DFT results

[B3LYP-D4/C-PCM] second intermediate in the aqueous cleavage of the W-O bond of WO2(OH)-OWO2OH (a cluster model of WO3) by NH2OH (by its O), 3 further explicit waters, etchant at 1 mol/L, a path on which the metal first binds the new group; at this point: with the bond whole and a new group other than water on the metal: W–O distance to the leaving group = 2.204 Å
[ωB97X-D3(BJ)] gaseous WO2I⁻, singlet, anion of: iododioxotungsten: centre-to-ligand W–O distance = 1.725 Å, d(W–I) = 2.669 Å, iodine–tungsten–oxygen angle = 123 degrees, angle O-W-O = 114 degrees
[B3LYP-D4/C-PCM] TS2 structure for aqueous-phase W–O scission of WO2(OH)-OWO2OH (a molecular model of WO3) by the HF2⁻ anion, 3 further explicit waters, etchant at 1 mol/L, a path on which the metal first binds the new group; at this point: W-F forms and H transfer: W–O distance to the leaving group = 1.905 Å, magnitude of the unstable-mode frequency = 68 cm^-1, r(W–F, forming) = 3.306 Å, angle between the forming bond and the leaving-group bond = 92 degrees
[PBE0-D3(BJ)] gaseous WO2HI: R(W-O), central atom-ligand = 1.686 Å, R(W-H), central atom-ligand = 1.709 Å, R(W-I), central atom-ligand = 2.603 Å, IAO atomic charge at the W center = 1.51 e, Bader charge of the central W atom = 2.44 e
[B3LYP-D4/C-PCM] second transition state for W–O bond cleavage by aqueous Cl⁻ in the WO3 cluster model WO2(OH)-OWO2OH, 3 further explicit waters, etchant at 1 mol/L, a path on which the metal first binds the new group; at this point: H transfer: W–O distance to the leaving group = 2.231 Å, magnitude of the unstable-mode frequency = 727 cm^-1
[ωB97X-D3(BJ)] transition state of the gas-phase oxygen transfer WOF4 + CO → WF4 + CO2, singlet-state reaction: W···O separation in the bond undergoing cleavage = 1.82 Å, MBO of the breaking W–O bond = 1.42, length of the developing carbon–oxygen bond = 1.60 Å, Mayer bond order (MBO) of the C–O bond being formed = 0.51
[ωB97X-D3(BJ)] gaseous WOCl4(NCMe), name: (acetonitrile)tetrachlorooxotungsten: d(W–O) = 1.665 Å, centre-to-ligand W–Cl distance = 2.302 Å, d(W–N) = 2.407 Å, smallest angle subtended at tungsten by two bonded chlorine atoms = 88 degrees, maximum Cl-W-Cl angle = 162 degrees, chlorine–tungsten–nitrogen angle = 81 degrees
[ωB97X-D3(BJ)] vapor-phase conversion of WOCl4 and CO to WCl4 and CO2 via oxygen transfer: R_W–O (reacting bond in reactant 1) = 1.66 Å, Mayer bond order of the first reactant's reacting tungsten–oxygen bond = 2.21, Hirshfeld charge of W in the first reactant = 0.69 e
[ωB97X-D3(BJ)] gaseous WO2F, name: fluorodioxotungsten: centre-to-ligand W–O distance = 1.697 Å, d(W–F) = 1.873 Å, fluorine–tungsten–oxygen angle = 120 degrees, angle O-W-O = 111 degrees
[ωB97X-D3(BJ)] the gas-phase protolysis WF6 + H2O2 → W(OOH)F5 + HF: W–O internuclear separation for the new bond in the first-listed product = 1.94 Å, W–O Mayer bond order in the first product (new bond) = 1.40, Hirshfeld partial charge on the W atom of the first product = 0.90 e, r(H–F) for the bond formed in the second product = 0.93 Å, Mayer bond order between the newly bonded H and F atoms in the second product = 0.97
[ωB97X-D3(BJ)] gaseous WO(NH2), name: amidooxotungsten: d(W–O) = 1.696 Å, d(W–N) = 1.969 Å, nitrogen–tungsten–oxygen angle = 134 degrees
[ωB97X-D3(BJ)] gaseous W(OMe)2, name: dimethoxotungsten (remark: a ground state's spin is unsure): centre-to-ligand W–O distance = 1.823 Å, angle O-W-O = 180 degrees
[ωB97X-D3(BJ)] gas-phase reaction WCl5 + B(OH)(OSiH3)2 → W(OB(OSiH3)2)Cl4 + HCl, second reactant: a molecular model of boron's hydroxyl; surface modeled: silica: W–O internuclear separation for the new bond in the first-listed product = 1.80 Å, W–O Mayer bond order in the first product (new bond) = 1.24, Hirshfeld partial charge on the W atom of the first product = 0.61 e, r(H–Cl) for the bond formed in the second product = 1.28 Å, Mayer bond order between the newly bonded H and Cl atoms in the second product = 0.99
[ωB97X-D3(BJ)] gaseous WO2Me⁻, singlet, anion of: methyldioxotungsten: centre-to-ligand W–O distance = 1.736 Å, d(W–C) = 2.147 Å, smallest angle between W–C and W–O bonds at the same W atom = 119 degrees, largest ∠C–W–O = 120 degrees, angle O-W-O = 118 degrees
[ωB97X-D3(BJ)] vapor-phase conversion of WO2Cl2 and CO to WOCl2 and CO2 via oxygen transfer: R_W–O (reacting bond in reactant 1) = 1.69 Å, Mayer bond order of the first reactant's reacting tungsten–oxygen bond = 2.10, Hirshfeld charge of W in the first reactant = 0.78 e
[PBE0-D3(BJ)] gaseous WOF4(AsH3): R(W-O), central atom-ligand = 1.670 Å, R(W-F), central atom-ligand = 1.853 Å, R(W-As), central atom-ligand = 3.076 Å, IAO atomic charge at the W center = 2.22 e, Bader charge of the central W atom = 3.26 e
[ωB97X-D3(BJ)] gaseous WOF4(NHMe2), name: (dimethylamine)tetrafluorooxotungsten: d(W–O) = 1.679 Å, centre-to-ligand W–F distance = 1.872 Å, d(W–N) = 2.405 Å, smallest angle subtended at tungsten by two bonded fluorine atoms = 88 degrees, maximum F-W-F angle = 160 degrees, smallest angle between W–F and W–N bonds at the same W atom = 77 degrees
[B3LYP-D4/C-PCM] third transition state in the aqueous cleavage of the W-O bond of WO2(OH)-OWO2OH (a cluster model of WO3) by HO2⁻ (keeping its O-O bond), 3 further explicit waters, etchant at 1 mol/L, a path on which the metal first binds the new group; at this point: W-O breaks: W–O distance to the leaving group = 3.009 Å, magnitude of the unstable-mode frequency = 60 cm^-1
[ωB97X-D3(BJ)] the gas-phase reaction WCl5 + Si(OH)(OSiH3)3 → W(OH)Cl4 + SiCl(OSiH3)3, second reactant: a molecular model of a lone silanol; surface modeled: silica: W–O internuclear separation for the new bond in the first-listed product = 1.84 Å, W–O Mayer bond order in the first product (new bond) = 1.25, Hirshfeld partial charge on the W atom of the first product = 0.59 e, r(Si–Cl) for the bond formed in the second product = 2.06 Å, Mayer bond order between the newly bonded Si and Cl atoms in the second product = 1.12, Hirshfeld partial charge on Si at the reaction center of the second product = 0.57 e
[B3LYP-D4/C-PCM] second intermediate in the aqueous cleavage of the W-O bond of WO2(OH)-OWO2OH (a cluster model of WO3) by F⁻, 3 further explicit waters, etchant at 1 mol/L, a path on which the metal first binds the new group; at this point: with the bond whole and a new group other than water on the metal: W–O distance to the leaving group = 2.370 Å, W–F distance to the incoming group = 1.948 Å, entering group–reaction centre–leaving group bond angle = 76 degrees
[ωB97X-D3(BJ)] gaseous WO2H, name: hydridodioxotungsten: centre-to-ligand W–O distance = 1.694 Å, d(W–H) = 1.737 Å, hydrogen–tungsten–oxygen angle = 110 degrees, angle O-W-O = 111 degrees
[B3LYP-D4/C-PCM] the first transition state in the aqueous cleavage of the W-O bond of WO2(OH)-OWO2OH (a cluster model of WO3) by H2SO4, 3 further explicit waters, etchant at 1 mol/L, its parts already together, a path on which the metal first binds the new group; at this point: W-O forms: W–O distance to the leaving group = 1.942 Å, magnitude of the unstable-mode frequency = 51 cm^-1, r(W–O, forming) = 3.161 Å, angle between the forming bond and the leaving-group bond = 85 degrees
[DFT (r2SCAN)] cubic aluminum (Fm-3m), interstitial O paired with W substituting for Al, supercell size: 108 sites: W–O distance in the lowest-energy configuration found = 4.31 Å
[ωB97X-D3(BJ)] gaseous WO(NMe2)2⁺, doublet, cation of: bis(dimethylamido)oxotungsten: d(W–O) = 1.675 Å, centre-to-ligand W–N distance = 1.893 Å, angle N-W-N = 129 degrees, nitrogen–tungsten–oxygen angle = 115 degrees